| formula | space group | system | method | remark | result |
|---|---|---|---|---|---|
| 3C-SiC | F-43m | Ca on C's site, charge +2, Ca relaxed off the site, no free-carrier scattering, 1e20 defects/cm³ | r²SCAN + T-matrix and Boltzmann transport | this method missed its lab check on dopants that give free carriers; may not be converged in the phonon mesh | lattice thermal conductivity κL at 300 K in the mass-only approximation for defect scattering 340 W/m·K |
| ZnInGaO4 | R3m | Pb on In's site, ordered model, charge +1, no free-carrier scattering, 1e20 defects/cm³, averaged over directions | PBEsol (partly with r²SCAN force constants) + T-matrix and Boltzmann transport | the same calculation in r2SCAN missed its lab check on dopants that give free carriers; the defect's scattering is probably a little low; the real, disordered material conducts heat much less well | κph at 300 K for a 20 nm phonon-boundary scattering length 5.06 W/m·K; κph at 300 K for a 100 nm phonon-boundary scattering length 8.67 W/m·K; κph at 300 K for a 1000 nm phonon-boundary scattering length 14.2 W/m·K |
| monoclinic gallium oxide | - | K_Ga, octahedral Ga site, -2 charge state, free-carrier scattering neglected, defect concentration 1×10²⁰ cm⁻³, directionally averaged | HSE06 (partly with r²SCAN force constants) + T-matrix and Boltzmann transport | the same calculation in r2SCAN missed its lab check on dopants that give free carriers | lattice thermal conductivity κL at 300 K in the mass-only approximation for defect scattering 16.0 W/m·K |
| α-alumina | - | Nᵢ, q = +3, defect density 1×10²⁰ cm⁻³, without phonon-carrier scattering, orientational average | PBEsol (partly with r²SCAN force constants) + T-matrix and Boltzmann transport | the same calculation in r2SCAN missed its lab check on dopants that give free carriers; the defect's scattering is probably a little low | lattice thermal conductivity at 300 K with defect scattering from force-constant changes only (defect mass neglected) 26.7 W/m·K |
| wurtzite GaN | P63mc | interstitial Zn, neutral, 1e20 defects/cm³, averaged over directions | r²SCAN + T-matrix and Boltzmann transport | this method missed its lab check | κph at 300 K for a 20 nm phonon-boundary scattering length 14.3 W/m·K; κph at 300 K for a 100 nm phonon-boundary scattering length 28.7 W/m·K; κph at 300 K for a 1000 nm phonon-boundary scattering length 52.7 W/m·K |